InCuGa2O4 (P-6m2), Hg(Ga) defect, 1 in 8 by DFT (r2SCAN) (remark: doubtful) -> net spin moment of the cell 0.914 μB
BeSO4 (I-4), neutral V(Be) defect, 30-atom cell by DFT-PBEsol -> net spin moment of the cell 2 μB, largest spin moment on one atom 0.327 μB
Cd3Se2Te (P3m1), Sb(Se) defect (site 1 of 4), 25% Sb by rSCAN (remark: doubtful) -> net spin moment of the cell 0.308 μB, largest spin moment on one atom 0.107 μB
InGa4AlN6 (P3m1), Fe(Ga) defect (site 2 of 4), 8.33% Fe by DFT-PBEsol -> net spin moment of the cell 5 μB, largest spin moment on one atom 3.740 μB
beta-quartz BeF2, Cu(Be) defect, 1 in 9 by rSCAN -> net spin moment of the cell 1 μB, largest spin moment on one atom 0.783 μB
ε-FeSi, As(Si) defect, 1 in 16 by DFT (r2SCAN) (remark: doubtful: the moment doesn't fit the electron count, so bands are partly filled on this k-mesh) -> net spin moment of the cell 15.51 μB, largest spin moment on one atom 1.741 μB
sulvanite Cu3VS4, Mo(V) defect, 1 in 4 by DFT-PBE -> net spin moment of the cell 1.001 μB, largest spin moment on one atom 0.455 μB
InGaAl2P4 (P3m1), neutral Li(i) defect, 32-atom cell by hybrid DFT (HSE06) (remark: doubtful) -> net spin moment of the cell 0.500 μB, largest spin moment on one atom 0.025 μB
GeSi5 (P3m1), In substituting for Si (site 4 of 10), 10% In by DFT-PBE (remark: doubtful) -> net spin moment of the cell 0.316 μB, largest spin moment on one atom 0.085 μB
trigonal SbI3, Ge(Sb) defect, under -0.5% of biaxial strain in the (0001) plane, 1 in 8 by PBE+D3(BJ) -> net spin moment of the cell 0.997 μB, largest spin moment on one atom 0.133 μB
MgZn3S3Se (R3m), Cu substituting for Zn (next to 4 S), 1 in 12 by DFT-PBEsol (remark: doubtful: the moment doesn't fit the electron count, so bands are partly filled on this k-mesh) -> net spin moment of the cell 0.556 μB, largest spin moment on one atom 0.190 μB
MgCdSn2O6 (R3), neutral V(Mg) defect, 40-atom cell by DFT-PBE -> net spin moment of the cell 2 μB, largest spin moment on one atom 0.136 μB
SrCu2O2 (I41/amd), N(O) defect, 12.5% N by PBEsol+D3(BJ) -> net spin moment of the cell 0.925 μB, largest spin moment on one atom 0.195 μB
BiSbN2F2 (C2/c), neutral V(Sb) defect, 24-atom cell by PBE+D3(BJ) -> net spin moment of the cell 4.999 μB, largest spin moment on one atom 0.728 μB
InAlAs2 (R3m), Cd(In) defect (site 2 of 2), 12.5% Cd by DFT-PBEsol (remark: doubtful: the k-mesh, or the interpolation on it, may be too coarse) -> net spin moment of the cell 0.496 μB, largest spin moment on one atom 0.051 μB
CsTlClI (P4mm), Se(Cl) defect, 25% Se by DFT-PBE -> net spin moment of the cell 1 μB, largest spin moment on one atom 0.199 μB